{"compound": "CsLiZrF6", "space_group": "P312", "system": "-3% (0001) biaxial strain", "method": "r²SCAN", "cell volume per atom [Å³ per atom]": 17.9}
{"compound": "Zr2NbW8", "space_group": "C2/m", "system": "at 6 GPa", "method": "r²SCAN", "D(E) averaged from about 0.4 eV below to about 0.4 eV above E_F [states/eV per atom]": 0.595}
{"compound": "C14H6Mn2O6", "space_group": "P-1", "system": "at 1.5 GPa", "method": "DD-r2SCANH", "calculated lowest direct bandgap [eV]": 5.442}
{"compound": "C6H8S4", "space_group": "P1", "system": "at 4 GPa", "method": "LDA", "calculated electronic band gap [eV]": 1.75}
{"compound": "CrFe2Rh", "space_group": "I4/mmm", "method": "PBEsol", "remark": "doubtful", "total magnetic moment per atom [μ_B/atom]": 0.59}
{"compound": "GaBSb2", "space_group": "R3m", "method": "PET-OMat-S (machine-learned potential)", "formation energy per atom [eV per atom]": 0.29}
{"compound": "HfZr4CN4", "space_group": "R3m", "method": "MACE-MPA-0 (machine-learned potential)", "cell volume per atom [Å³ per atom]": 12.3}
{"compound": "Ca4RhAg3", "space_group": "R-3m", "method": "LDA", "remark": "doubtful: it includes the strain energy of another functional's geometry", "formation energy per atom [eV per atom]": -0.30}
{"compound": "Pd2Ni", "space_group": "P-3m1", "method": "r²SCAN", "D(E) averaged from about 0.2 eV below to about 0.2 eV above E_F [states/eV per atom]": 0.824, "mean carrier speed at the Fermi energy [10⁵ m/s]": 3.933, "near-E_F spin polarization [%]": -69.48, "maximum site-projected spin moment [μB]": 1.115}
{"compound": "MnFe4Pt2Ni", "space_group": "P2/m", "system": "P2/m atomic arrangement", "method": "PBEsol+DMFT", "largest long-lived d-shell local moment in the paramagnetic state [μB]": 3.545, "largest equal-time local magnetic moment of any d shell [μB]": 3.717}
{"compound": "BiGaSO6", "space_group": "P312", "method": "r²SCAN", "cell volume per atom [Å³ per atom]": 11.3}
{"compound": "WNi2Ga", "space_group": "P4/mmm", "method": "r²SCAN", "incompressibility [GPa]": 223}